Calculated properties

a 3-atom Zn cluster on monolayer MoS2, unreacted with the surface
functional: rev-vdW-DF2
remark: the same calculation in r2SCAN+rVV10 missed its lab check; the heaped form may be barely stable, or a saddle
heaped or upright form energy, taken relative to the flat-lying form: 0.33 eV

hydroxylated m-ZrO₂(1̄11) at a bridging OH coverage of 4.5 nm⁻², I atom (bonded to Hf, and to Zr of the surface; accepting an H bond from O; one of 2 alike) of intact adsorbed HfI4, θ = 0.75 nm⁻²
functional: HSE06 ΔSCF on r2SCAN+rVV10 geometries
remark: its lab check passed, but had no case like this; a bond of the surface opens
I 3d5/2 core ionization energy (relative to the vacuum level of the surface with no adsorbate, calibrated using one experimental peak): 624.02 eV

uncovered (111) face of aluminum, band of the skeletal bend at N bonded to Al, two C and Hf (mixed with the rock of CH3 bonded to N; the higher in wavenumber of 2 such; one mode per cell) at the reacting site after the step Hf(NMe2)4 → Hf(NMe2)3* + NMe2*, simulation cell of 1.1 nm²
functional: rev-vdW-DF2
remark: not checked against measurements; the product may have lower forms
absolute IR intensity A per cell (E-field perpendicular to the surface): 0.5 km/mol

AlP (aluminium phosphide) (F4̄3m, no. 216), zinc on the aluminum sublattice at the P-core 30° Shockley partial dislocation, Burgers vector 1/6⟨112⟩, line along ⟨110⟩, glide plane (111), core structure: glide set, with its core atoms paired along the line, one defect per 15.5 Å of line
functional: r2SCAN meta-GGA
remark: not checked against measurements
0/-1 charge-state transition energy in the bulk crystal, away from the dislocation, referenced to the bulk valence band edge: 0.15 eV

CHCHCC* → C₂H₂* + C2* on Al-terminated Ni₂Al₃(101̄1)
functional: harmonic transition-state theory on RPBE//rev-vdW-DF2
log10 k_fwd (s⁻¹) at 200 °C: 0.1
log10 k_fwd (s⁻¹) at 300 °C: 2.5
log10 k_fwd (s⁻¹) at 400 °C: 4.1
log₁₀(k_−1/s⁻¹), reverse step, per site with θ = 1 for each reacting adsorbate, T = 300 °C: 5.6

4H-SiC(0001):H (1 ML H on the top Si layer) after substitution of 1.0 H nm⁻² by Br, cell area 0.98 nm²
functional: rev-vdW-DF2//r2SCAN+rVV10
remark: on the hexagonally stacked one of this polytype's two terraces; r2SCAN+rVV10 missed its lab check on level shifts
change in the vacuum level from the unmodified surface, with potentials aligned deep in the slab: 0.13 eV

S adsorbed on W(110), 1.8 sulfur atoms per square nanometre, energetically most favourable site
functional: BEEF-vdW on rescaled rev-vdW-DF2 geometries
remark: the same calculation in rev-vdW-DF2 missed its lab check on pure metals
energy of adsorption per S atom from H₂S gas with release of H₂ gas (negative for an exothermic process): -3.00 eV

Ge (germanium), S substitutional complexed with the vacancy (S_Ge–Va_Ge), at the measured lattice, charge +1, spin 1/2, about Cs symmetry, nucleus: Ge with 4 Ge at 2.44 to 2.47 Å, 4.19 Å from the atom with the most spin, mean of 2 alike
functional: PBEsol on HSE06 geometries
remark: probably depends on the cell's size; sensitive to the k-mesh; rough, as it's sensitive to the k-mesh; the isotropic part lacks core polarization
⁷³Ge Fermi contact hyperfine interaction: -6.13 MHz
⁷³Ge anisotropic hf coupling A_aniso (A∥ = A_iso + 2A_aniso): -1.91 MHz

rhombohedral LAO, interstitial Br (Brᵢ) diffusion, path: the lowest for long-range travel, charge -1
functional: DFT (PBEsol)
remark: rough, as the host's stress is far from linear; a rival form or path lies close; an unconfirmed saddle; not checked against measurements
volume of migration, defined as +∂Em/∂p: 0.8 Å3
slope of migration energy vs. tensile biaxial strain in the (001) plane: -8 meV/%
(∂Em/∂ε)_min over orientations, uniaxial stress along [100], tension positive: -72 meV/%
(∂Em/∂ε)_max over orientations, uniaxial stress along [100], tension positive: 46 meV/%

Sn substituting for Si at the (011) twin boundary in MnP-type NiSi, 3.01 solute atoms per nm²
functional: r2SCAN meta-GGA
minimum Sn-Ni distance: 2.46 angstrom
minimum Sn-Si distance: 2.83 angstrom
Bader partial charge on the Sn solute: 0.61 e
increase in normal expansion over the pure, solute-free grain boundary: 0.29 angstrom

hafnon (hafnium orthosilicate), La substituting for Hf complexed with Y substituting for Hf (La_Hf–Y_Hf), charge 0, spin 1, about C1 symmetry, nucleus: Hf with 8 O at 2.03 to 2.29 Å, 2.09 Å from the atom with the most spin
functional: DD-PBE0 on HSE06 geometries
remark: the defect's images may have set the spin's place; the isotropic part lacks core polarization
A_iso(¹⁷⁷Hf): -9.17 MHz
dipolar ¹⁷⁷Hf hyperfine coupling constant T (A∥ = a_iso + 2T): -0.31 MHz

zinc on the hafnium site near the interface of a-HfO₂ on a-InGaZnO₄, 1.3 Å from interface 2 in a-HfO₂, coordinated by 6 O
functional: HSE06 hybrid DFT
remark: one site in one model; a metastable level; includes a wider rearrangement of the stack; involves a charge at which the stack's own anions bond to each other; this method missed its lab check; includes rebonding
optical (vertical) transition level ε_opt(-1→0) with respect to the valence band maximum of amorphous InGaZnO₄: 0.44 eV
Franck-Condon relaxation energy in charge state 0 after the vertical transition from -1: 1.94 eV
ΔQ = (Σ mi ΔR_i²)^½ between charge states 0 and -1: 10.2 amu^½ Å

wurtzite AlN with 25% Zn and 25% Ge on the cation sublattice, 0 GPa, one Al₂₄Zn₁₂Ge₁₂N₄₈ quasirandom supercell, spatially uniform +P to −P switching through P6_3/mmc
functional: r2SCAN meta-GGA
remark: not checked against measurements
ferroelectric switching barrier: 386.3 meV per formula unit
energy offset of the reversed-polarization state from the starting state, without dopant migration: 7.3 meV per formula unit
ferroelectric polarization Ps along c, half of the total reversal 2P_s: 135.6 μC/cm2

diamond(111), with one H on each top C atom, etch step (*C)3CH + HF(g) → (*C)2CHF + *CH (HF breaking the C-C back bond), 0.88 nm² cell
functional: transition-state theory on HSE06-D3(BJ)//r2SCAN+rVV10 with a CCSD(T) cluster correction
remark: r2SCAN+rVV10 missed its lab check on barriers
log10 reaction rate (s⁻¹ per free site, from gas, 1 Torr, 25 °C): -97.2
log10 reaction rate (s⁻¹ per free site, from gas, 1 Torr, 250 °C): -54.3
log10 reaction rate (s⁻¹ per free site, from gas, 1 Torr, 600 °C): -31.4

a-GaZnO (Ga:Zn = 1:5), Zn atom (with a share of the trapped electrons; neighbours O at 2.02, 2.02 and 2.07 Å; nearest metal Ga at 2.44 Å; 1.59 Å from the defect) at an O vacancy (charge 0; the missing O was bonded to 1 Ga and 3 Zn; nearest metals Ga at 1.5 Å, Zn at 1.6 Å, Zn at 2.7 Å, Zn at 2.8 Å and Zn at 3.1 Å)
functional: HSE06 ΔSCF on r2SCAN geometries
remark: not checked against measurements; a learned potential made the glass
Zn 2p chemical shift in binding energy, referenced to the average of all Zn sites in the defect-free film: -0.52 eV

La-doped tetragonal (P42/nmc) Hf₀.₇₅Zr₀.₂₅O₂ with La on 6.25% of cation sites and compensating vacancies on 1.56% of O sites, fully relaxed Hf₂₃Zr₇La₂O₆₃ supercell, one special quasi-random structure
functional: DFT-LDA
remark: the same calculation in r2SCAN+rVV10 missed its lab check; the tetragonal cell is distorted, and is tetragonal only on average
ΔE relative to the polar Pca2_1 phase: 20.1 meV per formula unit

a-InZnO (In:Zn = 1:2), O atom (bonded to 2 In and 2 Zn; 2.44 Å from the defect) at an O vacancy (charge +2; the missing O was bonded to 1 In and 3 Zn; nearest metals Zn at 2.3 Å, In at 2.4 Å, Zn at 2.8 Å, Zn at 2.9 Å and Zn at 3.0 Å)
functional: r2SCAN meta-GGA
remark: not checked against measurements; a learned potential made the glass; without the cell's charged background, about 0.2 eV higher per unit of positive charge; with the core hole its sign may differ
O 1s binding energy shift without final-state effects, relative to the O average in the defect-free film: 0.48 eV
change in the atom's initial-state O 1s binding energy on introducing the defect: 0.45 eV

gaseous NbO(OH), name: hydroxooxoniobium
functional: binary-encounter-Bethe (BEB) theory on G0W0 levels//ωB97X-D3(BJ)
remark: not checked against measurements
total electron ionization cross section at 8 eV: 0.101 Å²
total electron ionization cross section at 10 eV: 0.599 Å²
total electron ionization cross section at 12 eV: 1.07 Å²
total electron ionization cross section at 15 eV: 2.39 Å²
total electron ionization cross section at 20 eV: 4.35 Å²
total electron ionization cross section at 30 eV: 6.78 Å²

amorphous In-Ga-Zn oxide (In:Ga:Zn = 1:2:1), O atom (bonded to 1 In and 2 Ga; 2.88 Å from the defect) at an O vacancy holding two H (charge +2; as one H on metal and a hydroxyl; the missing O was bonded to 2 Ga and 1 Zn; nearest metals Ga at 1.7 Å, Zn at 2.1 Å, Ga at 2.9 Å, Ga at 3.1 Å and Zn at 3.3 Å)
functional: r2SCAN meta-GGA
remark: not checked against measurements; a learned potential made the glass; includes a lasting rearrangement of the glass; without the cell's charged background, about 0.2 eV higher per unit of positive charge; with the core hole its sign may differ
O 1s binding energy shift without final-state effects, relative to the O average in the defect-free film: 0.03 eV
change in the atom's initial-state O 1s binding energy on introducing the defect: 0.05 eV

C-type scandia, Al substituting for Sc complexed with N substituting for O (Al_Sc–N_O), charge +4, C1 symmetry, local vibrational mode: the 2nd highest of 6 found about its light atoms, an asymmetric O-N-O stretch
functional: r2SCAN meta-GGA
remark: its lab check passed, but had no case like this
Δω_harm (¹⁴N → ¹⁵N at the defect N): -21.1 cm-1

gas-phase ion-pair formation e⁻ + Sn(NMe2)2 → Sn(NMe2)⁻ + NMe2⁺ (rearranged) + e⁻
functional: CCSD(T)//ωB97X-D3(BJ)
remark: not checked against measurements
thermochemical threshold at 0 K: 7.69 eV

cleavage of the B–O bond of [BF₃-OSiH₃]⁻ (a cluster model for borosilicate glass) by OH⁻ in water, with 3 extra water molecules treated explicitly, 1 mol L⁻¹ etchant, direct pathway involving no adduct
functional: DLPNO-CCSD(T)/CBS//B3LYP-D4 plus ωB97M-V/SMD solvation
remark: this method missed its lab check; the change with temperature is unreliable; continuum solvation is poor at so high a charge
log10 of the Eyring rate constant per bond (s⁻¹) at 80 °C and 1 M etchant: -17.3

amorphous In-Zn oxide (In:Zn = 5:1), O atom (bonded to 3 In; 2.57 Å from the defect) at interstitial H (charge -1; as H on metal; nearest metals In at 1.9 Å, In at 1.9 Å, In at 2.3 Å, In at 3.0 Å and Zn at 3.6 Å)
functional: LAK on r2SCAN geometries
remark: such values missed their lab check; a learned potential made the glass; usually not the lowest form at this charge
electric quadrupole coupling constant C_Q of the O-17 nucleus: 4.23 MHz

α-aluminum oxide (R3̄c, no. 167), Tc substituting for Al (Tc_Al), charge 0, spin 1, about C1 symmetry, nucleus: O with 3 Al at 1.82 to 1.96 Å and 1 Tc at 2.04 Å, 2.04 Å from the atom with the most spin
functional: PBEsol on HSE06 geometries
¹⁷O Fermi contact term: -1.23 MHz
anisotropic ¹⁷O hyperfine coupling constant b (A∥ = a + 2b): -3.74 MHz
e²qQ/h for ¹⁷O: 2.47 MHz
net spin within the atom's Voronoi cell: 0.052 electrons

gas-phase dissociative ionization e⁻ + Sn(NHMe)(NEtMe) → Sn(NHMe) + NEtMe⁺ (rearranged) + 2 e⁻
functional: CCSD(T)//ωB97X-D3(BJ)
remark: not checked against measurements
thermochemical threshold at 0 K: 7.95 eV

amorphous Ga-Zn oxide (Ga:Zn = 2:1), Ga atom (bonded to 5 O; 3.85 Å from the defect) at an O vacancy with one H 3.0 Å away (charge -1; as H on metal; the missing O was bonded to 2 Ga and 2 Zn; the metals nearest to the vacant site are Ga at 1.1 Å, Ga at 1.7 Å, Zn at 2.5 Å, Ga at 3.2 Å and Zn at 3.4 Å)
functional: LAK on r2SCAN geometries
remark: such values missed their lab check; a learned potential made the glass; metals trap two of the electrons; includes a lasting rearrangement of the glass; the sign means little, as η is near 1
⁷¹Ga quadrupolar coupling constant C_Q: 6.1 MHz

m-hafnia, Ba substituting for Hf complexed with S substituting for O (Ba_Hf–S_O), charge -1, spin 1/2, on the O site with 3 Hf at a mean 2.08 Å, about C1 symmetry, nucleus: Hf with 7 O at 2.05 to 2.24 Å and 1 S at 2.71 Å, 2.71 Å from the atom with the most spin
functional: HSE06 hybrid DFT
remark: this charge is never the stable one; the isotropic part lacks core polarization
A_iso(¹⁷⁷Hf): -11.4 MHz
dipolar ¹⁷⁷Hf hyperfine coupling constant T (A∥ = a_iso + 2T): 0.32 MHz

Si(100)-(2×1):H with one H per dimer atom, etch step (*Si)2(*SiH)Si• + SF4(g) → (*Si)2(*SiH)SiF + SF3(g) (the dangling bond taking F from SF4), in-plane cell area of 1.18 nm²
functional: HSE06-D3(BJ)//r2SCAN+rVV10 with a CCSD(T) cluster correction
remark: not checked against measurements
energy of adsorption before reaction (negative = favourable): -0.27 eV

a-InGaO (In:Ga = 1:2), O atom (neighbours Ga at 1.88 Å (which has 4 O), Ga at 1.90 Å (4 O), Ga at 1.91 Å (4 O); 2.08 Å from the defect) at an O vacancy (charge +2; the missing O was bonded to 3 Ga; nearest metals Ga at 2.0 Å, Ga at 2.1 Å, Ga at 2.2 Å, In at 3.2 Å and Ga at 3.7 Å), 1 eV broadening applied, energy calibrant: measured ZnO peak
functional: LAK with a full core hole on r2SCAN geometries
remark: not checked against measurements; a learned potential made the glass; includes a lasting rearrangement of the glass
X-ray absorption cross-section σ at O K-edge peak 1 of 3: 1.16 Mb
σ_abs at O K-edge peak 2 of 3: 1.06 Mb
O K-edge NEXAFS cross section at the 3rd of 3 maxima: 0.43 Mb

tetragonal (P42/nmc) HfO2 with La on 6.25% of the cation sites and compensating vacancies on 1.56% of the O sites, clamped to the polar phase's (001) plane at -1% biaxial strain, in its own lowest orientation, one quasi-random Hf30La2O63 cell
functional: r2SCAN+rVV10
remark: this method missed its lab check; the tetragonal cell is distorted, and is tetragonal only on average
energy referenced to the polar Pca21 film: 34.5 meV per formula unit

α-quartz germania (P3₁21, no. 152), F substituting for O complexed with F substituting for O (F_O–F_O), charge -1, spin 1/2, about C1 symmetry, nucleus: O with 2 Ge at 1.72 to 1.82 Å, 1.82 Å from the atom with the most spin, the higher in isotropic coupling's size of 2 such
functional: HSE06 hybrid DFT
remark: this charge is never the stable one
¹⁷O Fermi contact term: -111 MHz
anisotropic ¹⁷O hyperfine coupling constant b (A∥ = a + 2b): -7.09 MHz
e²qQ/h for ¹⁷O: -7.62 MHz
quadrupolar asymmetry parameter ηQ: 0.48
net spin within the atom's Voronoi cell: 0.055 electrons
l = 0 projected spin population in the atom's PAW sphere: 0.012 electrons

OH⁻ attack on a HfF₃-OHf(OH)₃ cluster representing HfO₂ with Hf–O bond rupture in aqueous medium, hydrolysis in 1 M etchant with 3 extra explicit solvent waters
functional: ωB97M-V/SMD//B3LYP-D4
remark: this method missed its lab check; includes the metal's uptake of water; the metal may hold too few waters; forms with a further bridge, which can be much lower, were left out
ΔG of the reactant complex vs. separated reactants (25 °C): -192.5 kJ mol⁻¹
free energy change from the separate reactants to the Hf-O bond-breaking transition state at 25 °C: -126.0 kJ mol⁻¹
ΔG of the product complex vs. separated reactants (25 °C): -145.0 kJ mol⁻¹